First-principles data

[r²SCAN] Mg2Ni3Sn2 (R3m) (remark: metallic, and in good metals electrons carry most of the heat): K/G = 2.22, P-wave velocity VP = 4.97 km s⁻¹, shear sound velocity = 2.64 km s⁻¹, Debye-averaged speed of sound = 2.95 km s⁻¹, Debye temperature TD = 348 K, minimal lattice thermal conductivity (k_min) = 0.90 W/m·K